gas-phase ligand exchange WH2Cp2 + Zn(C2H5)2 → WH(C2H5)Cp2 + ZnH(C2H5) by ωB97M-V//ωB97X-D3(BJ) -> Eckart transmission coefficient for the highest-energy transition state at 100 °C 1, Eckart transmission coefficient for the highest-energy transition state at 200 °C 1, Eckart transmission coefficient for the highest-energy transition state at 300 °C 1, Eckart transmission coefficient for the highest-energy transition state at 400 °C 1
Si(100)-(2×1) with coadsorbed OH and H (one pair per dimer, all OH along one edge of the dimer row), gain peak (mostly the twist of CH2 bonded to C and N) in the infrared difference spectrum (after less before, reacting groups only, field normal to the surface, 20 cm-1 line width) of the step O-H* + Hf(NEtMe)4 → O-Hf(NEtMe)3* + HNEtMe, supercell cross-section 1.2 nm² by r²SCAN+rVV10 (remark: the product may have lower forms) -> harmonic vibrational wavenumber ν̃ 1335 1/cm
monolayer MoS2 + 2.9 Cl/nm² adsorbed, 1.40 nm^2 surface supercell by r²SCAN+rVV10 (remark: a rebuilt layer, which a real surface needn't reach; from a provisional projection; this coverage is unstable against its neighbours, or a lower structure was missed) -> avg. ICOHP (Mo–S back bonds, intact), before modification, surface Mo binding 1 added Cl -3.46 eV, average Mo-S back-bond ICOHP after surface modification (unbroken bonds, surface Mo with 1 added Cl) -3.61 eV
initially bare RuAl(110), after adsorbing 4.0 Cl per nm², 1.00 nm² cell by RPBE//r²SCAN+rVV10 (remark: r2SCAN+rVV10 missed its lab check on level shifts; r2SCAN+rVV10's magnetism here may be an artefact) -> work function Φ 4.79 eV, work function change upon surface modification 0.21 eV
bare Mo(110), bis(tert-butylimido)bis(dimethylamido)molybdenum adsorbed on a full inhibitor layer of ethanol (bound by EtOH → C2H5O* + ½ H2; 5.9 per nm²), 1.54 nm² cell, gas at 10 Pa by transition-state theory on r²SCAN+rVV10 (remark: not checked against measurements; with estimated vibrations) -> log10 of the equilibrium fractional coverage by the intact molecule at 250 °C, ignoring reactions -9.3
SnAu2Sc2 [P4/mbm], r2SCAN-optimized geometry by r²SCAN + Boltzmann transport with a constant mean free path (remark: not checked against measurements) -> three-axis average of the transverse orbital MR at a field-mean free path product of 100 T nm 1.2 %, three-axis average of the transverse orbital MR at a field-mean free path product of 1000 T nm 41 %, longitudinal orbital magnetoresistance Δρ/ρ at Bℓ = 100 T nm, averaged over three axes 0.67 %, longitudinal orbital magnetoresistance Δρ/ρ at Bℓ = 1000 T nm, averaged over three axes 13 %
P_Sc substitutional defect at the coincidence-site interface of Al3Sc(111) and N-terminated WC-structured TaN(0001), substituting at the Sc site of greatest compression, areal density one solute per 0.87 nm², 1:4 cell matching, rotation angle 0°, TaN in-plane strains of -1.6% and -1.6% by r2SCAN meta-GGA (remark: not checked against measurements; an idealized interface, with no sites tried inside the TaN) -> E_seg relative to a substitutional site in bulk Al3Sc (negative if bound) -0.14 eV
adsorbate-free Co (0001) facet, surface Co atom (bonded to 9 Co, and to C of the adsorbate; 0.2 Å above the adsorbate-free surface's top heavy atom; one of 2 alike) beside reacted W(CO)6 (split into C5O5W (on Co) and CO (on Co)), adsorbed at an areal density of 1.19/nm² by PBEsol ΔSCF on r²SCAN+rVV10 geometries (remark: its lab check passed, but had no case like this; its calibration, in a metal, may not carry over; other products may be lower; about the mean of a spin-split line) -> Co 2p3/2 binding energy (referenced to the Fermi level, calibrated to one measured line) 778.14 eV
hydrogen abstraction from CH3OH* by acac*, yielding CH3O* and Hacac*, on Rh(111), Hacac: acetylacetone (enol), acac: acetylacetonate by rev-vdW-DF2 -> oxygen-hydrogen distance in the activated complex (bond being broken) 1.90 Å, forming O-H bond distance at the TS 1.01 Å, magnitude of the imaginary vibrational wavenumber at the saddle point, slab kept rigid 52 1/cm, net Bader charge of the adsorbate at the transition state -0.78 e, ZPE correction to Ea,fwd -0.05 eV
aqueous-phase reaction between CH3C(O)OOH and Si(SiH3)2(OSiH3)2 forming CH3COOH and Si(SiH3)(OSiH3)3, 1 M in pure H2O, no dissociation, no explicit solvent waters by LC-ωPBE-D3(BJ)/SMD//B3LYP-D4 (remark: checked against only a few measurements) -> free-energy change ΔG from reactants to products at 25 °C -542.3 kJ mol⁻¹
OH-terminated amorphous SiO2 (4.1 OH nm⁻²), 1-hexyne adsorbed, simulation cell cross-section 1.45 nm² by HSE06-D3(BJ)//r²SCAN+rVV10 (remark: not checked against measurements; one patch of a glass that a learned potential made; the slab has a lower form) -> adsorption energy for molecular (undissociated) adsorption, negative if favorable -1.02 eV
Al(CH3CH(CH2)CH3)2F* → Al(CH3CH(CH2)CH3)2* + F* on the Al/Rh-terminated RhAl(110) surface by rev-vdW-DF2 (remark: this method missed its lab check) -> activation energy from the adsorbed reactant 0.85 eV, apparent activation energy relative to the gas-phase reactant -1.26 eV
gas-phase reaction HCl + Si(NH2)3 → H + SiCl(NH2)3, second reactant: a molecular model of a K centre, which is a threefold Si with an unpaired electron; surface modeled: silicon nitride by ωB97X-D3(BJ) -> distance between the H and Cl atoms of the reacting bond in the first reactant 1.28 Å, Mayer bond index for the H-Cl bond that reacts in the first reactant 0.99
neutral aqueous hydrolysis of GeH2(OH)–SiH3 (a cluster mimicking SiGe) at the Ge–Si bond, direct mechanism in pure water, no adduct, 3 extra explicit H2O, alternative to the lowest-energy path found by PBE0-D3(BJ)/SMD//B3LYP-D4 (remark: this method missed its lab check; ωB97M-V's barriers for Ge and SiGe are far above those from measured etch rates) -> Gibbs free energy of activation ΔG‡ at 25 °C for the greatest climb from the reactants or any previously reached minimum 166.3 kJ mol⁻¹
MoO2Cl2 adsorbed on Si0.5Ge0.5(100)-(2×1), with one Cl on each dimer atom, coverage 0.82 per nm², intact by rev-vdW-DF2//r²SCAN+rVV10 (remark: not checked against measurements; one random arrangement of the alloy; at best metastable, as a reacted form is lower in r2SCAN+rVV10) -> E_ads (negative for stable adsorption) -0.29 eV
a-In-Zn-O (cation ratio In:Zn = 1:2), In atom (neighbours O at 2.11, 2.14, 2.14, 2.17 and 2.27 Å; H at 2.18 Å; nearest metal Zn at 3.03 Å; 2.18 Å from the defect) at interstitial H (charge 0; as H on metal; nearest metals Zn at 1.7 Å, In at 2.2 Å, Zn at 2.3 Å, Zn at 2.7 Å and In at 3.2 Å) by HSE06 on r²SCAN geometries (remark: a learned potential made the glass; the structure isn't a minimum in HSE06; this form is never the stable one in HSE06) -> s-projected atomic spin population (PAW sphere) -0.007 electrons, atomic p spin population (PAW sphere) -0.005 electrons, d-projected spin population within the atomic PAW sphere 0.007 electrons